Computed values

Formula  Space group  System  Method  Remark  Result  experiment
CdSbP  C2  at 600 K  r²SCAN+rVV10  -  median heat-carrier MFP 27 nm; median group velocity v$_{g}$ of the heat carriers 1.9 km/s; median heat-carrier lifetime 12 ps  -
BaSrAs6  Cm  -  r²SCAN+SOC  The undoped crystal's own electrons and holes change the coefficient by 10 μV/K or more up to 10²⁰ per cm³ at 300 K, up to 10²⁰ at 600 K and up to 10²⁰ at 900 K, and the second set's often at heavier doping and lower temperature too. Those values, of which some even have their sign reversed, hang on the overlap, and on giving electrons and holes the same relaxation time. r2SCAN can close a real gap. HSE06 gives these bands a gap of 0.03 eV  intrinsic S at 300 K 12 μV/K; intrinsic S at 600 K 3 μV/K; intrinsic S at 900 K -11 μV/K  -
LaTi(PO$_{4}$)$_{2}$  C2  600 K  r²SCAN+U  -  phononic part of the thermal conductivity for heat flow along the crystallographic a axis 1.6 W/m-K; lattice thermal conductivity along the b axis 2.0 W/m-K; c-axis lattice thermal conductivity 1.6 W/m-K  -
RbBi3S5  Pnma  -  r²SCAN+rVV10  -  root-mean-square displacement of Rb along one axis at 298 K 0.184 Å; root-mean-square displacement of Bi along one axis at 298 K 0.120 Å; root-mean-square displacement of S along one axis at 298 K 0.122 Å  -
Ga$_{2}$SnTe  I-42d  -  r²SCAN+rVV10  without LO-TO splitting  highest phonon wavenumber at q = 0 (without LO–TO splitting) 246 1/cm  -
Rb$_{2}$LiAsO$_{4}$  Cmc2$_{1}$  hole transport  r²SCAN+SOC  The holes are so heavy that they may hop rather than move in bands, which the calculation assumes  Seebeck coefficient at 300 K and a carrier concentration of 1e+18 cm⁻³ 732 μV/K; Seebeck coefficient at 300 K and a carrier concentration of 1e+19 cm⁻³ 534 μV/K; Seebeck coefficient at 300 K and a carrier concentration of 1e+20 cm⁻³ 338 μV/K; Seebeck coefficient at 300 K and a carrier concentration of 1e+21 cm⁻³ 155 μV/K  -
CaAl2C2  P-3m1  -  DFT-r2SCAN  -  root-mean-square displacement of Ca along one axis at 298 K 0.071 Å; root-mean-square displacement of Al along one axis at 298 K 0.060 Å; root-mean-square displacement of C along one axis at 298 K 0.065 Å  -
Li$_{5}$ReN$_{4}$  Pmmn  300 K  DFT-r2SCAN  -  a-axis κ$_{ph}$ within one 100 nm crystallite 5.2 W/m-K; b-axis κ$_{ph}$ within one 100 nm crystallite 5.3 W/m-K; phonon thermal conductivity in the c direction inside one 100 nm grain 4.6 W/m-K  -
delta-NbN  -  -  DFT-r2SCAN  has imaginary modes  minimum phonon frequency (negative if imaginary) -329 1/cm; upper limit of the phonon spectrum 574 1/cm  -
BaLa$_{2}$Ta$_{2}$N$_{6}$  I4/mmm  300 K  DFT-r2SCAN  -  upper cut-off frequency enclosing 50% of the integrated spectral thermal conductivity κ(ω) 78 1/cm; upper cut-off frequency enclosing 90% of the integrated spectral thermal conductivity κ(ω) 405 1/cm  -
KBiSe2  R-3m  holes  r²SCAN+SOC  The undoped crystal's own electrons and holes change the coefficient by 10 μV/K or more up to 10¹⁹ per cm³ at 900 K, and the second set's often at heavier doping and lower temperature too. Those values, of which some even have their sign reversed, hang on the gap, and on giving electrons and holes the same relaxation time. r2SCAN usually makes a gap too narrow. HSE06 gives these bands a gap of 1.17 eV  maximum PF/τ at 300 K 50 ×10¹⁰ W/(m K² s); maximum PF/τ at 600 K 75 ×10¹⁰ W/(m K² s); maximum PF/τ at 900 K 81 ×10¹⁰ W/(m K² s)  -
YbNiAl2  Cmcm  -  DFT-r2SCAN  -  theoretical band gap including spin-orbit coupling 0.00 eV  -
Ga$_{2}$ZrI$_{6}$  R-3  300 K  r²SCAN+rVV10  -  median heat-carrier MFP 7.8 nm; median group velocity v$_{g}$ of the heat carriers 1.1 km/s; median heat-carrier lifetime 6.4 ps  -
ZnMnAl$_{4}$Se$_{8}$  P-4  300 K  r²SCAN+rVV10  -  third- to second-order force ratio F$_{3}$/F$_{2}$ in percent at classical thermal displacements 17; percent of heat-carrying phonon scattering due to four-phonon processes 7; percentage contribution of tunneling to thermal conductivity 1  -
Sr$_{3}$MnSn$_{2}$O$_{9}$  P-3m1  -  r²SCAN+U and HSE06  has imaginary modes  high-frequency dielectric constant 4.51; n 2.12; birefringence magnitude 0.017; optical reflectivity at photon energies below E$_{g}$ 0.130; electronic dipole polarizability 24.2 Å³ per formula unit; highest longitudinal-optic (LO) polar mode frequency 849 1/cm  -
cubic K$_{2}$SiF$_{6}$  -  -  DFT-r2SCAN  -  conduction-band Fröhlich electron–phonon coupling constant 5.00; polaron binding energy for electrons 209 meV; electron polaron mass 2.2 mₑ; hole Fröhlich parameter α$_{h}$ 19.0; mean polar LO phonon energy 39 meV  -
Ag$_{2}$MgSiS$_{4}$  I-4  -  DFT-HSE06  -  high-frequency dielectric constant 4.96; n 2.23; birefringence magnitude 0.066; optical reflectivity at photon energies below E$_{g}$ 0.144; electronic dipole polarizability 23.5 Å³ per formula unit  -
Nd2MgIrO6  P21/c  -  DFT-r2SCAN  -  average phonon frequency of the Nd atoms 133 1/cm; average phonon frequency of the Mg atoms 348 1/cm; average phonon frequency of the Ir atoms 193 1/cm; average phonon frequency of the O atoms 422 1/cm  -
WMo2Te6  P3m1  electrons  HSE06+SOC  -  Seebeck coefficient at 600 K and a carrier concentration of 1e+18 cm⁻³ -678 μV/K; Seebeck coefficient at 600 K and a carrier concentration of 1e+19 cm⁻³ -481 μV/K; Seebeck coefficient at 600 K and a carrier concentration of 1e+20 cm⁻³ -287 μV/K; Seebeck coefficient at 600 K and a carrier concentration of 1e+21 cm⁻³ -117 μV/K  -
H-type La$_{2}$Si$_{2}$O$_{7}$  P-1  -  DFT-r2SCAN  -  high-frequency dielectric constant 3.39; phonon contribution to the static permittivity 10.8; n 1.84; birefringence magnitude 0.035; optical reflectivity at photon energies below E$_{g}$ 0.088; electronic dipole polarizability 15.8 Å³ per formula unit  La2Si2O7 (phase not stated): refractive index = 1.752 (at 589 nm, least principal value)
zircon-type YVO$_{4}$  -  -  DFT-r2SCAN  -  root-mean-square displacement of Y along one axis at 298 K 0.069 Å; root-mean-square displacement of V along one axis at 298 K 0.067 Å; root-mean-square displacement of O along one axis at 298 K 0.096 Å  -
ordered In$_{0.25}$Al$_{0.75}$P  P-43m  -  DFT-r2SCAN  -  isotropic average of the static dielectric tensor 10.2; average polar phonon energy 54 meV; average phonon energy 35 meV  -
HfGeS$_{4}$  Cmc2$_{1}$  -  r²SCAN+rVV10  -  upper limit of the phonon spectrum 521 1/cm; highest zone-center longitudinal optical phonon frequency 521 1/cm; ⟨ω$_{ph}$⟩ 226 1/cm; θ$_{D}$ (from mean phonon frequency) 434 K; widest phononic band gap 138 1/cm; zero-point energy (ZPE) 42.1 meV per atom  -
orthorhombic OsB$_{2}$  -  -  r²SCAN+SOC  The undoped crystal's own electrons and holes change the coefficient by 10 μV/K or more up to 10²¹ per cm³ at 300 K, up to 10²¹ at 600 K and up to 10²¹ at 900 K, and the second set's often at heavier doping and lower temperature too. Those values, of which some even have their sign reversed, hang on the overlap, and on giving electrons and holes the same relaxation time. r2SCAN can close a real gap. HSE06 gives these bands no gap  intrinsic electrical conductivity in the a direction divided by the relaxation time at 300 K 340 ×10¹⁸ per Ω m s; intrinsic electrical conductivity in the a direction divided by the relaxation time at 600 K 340 ×10¹⁸ per Ω m s; intrinsic electrical conductivity in the a direction divided by the relaxation time at 900 K 350 ×10¹⁸ per Ω m s; intrinsic σ/τ along b at 300 K 460 ×10¹⁸ per Ω m s; intrinsic σ/τ along b at 600 K 460 ×10¹⁸ per Ω m s; intrinsic σ/τ along b at 900 K 460 ×10¹⁸ per Ω m s  -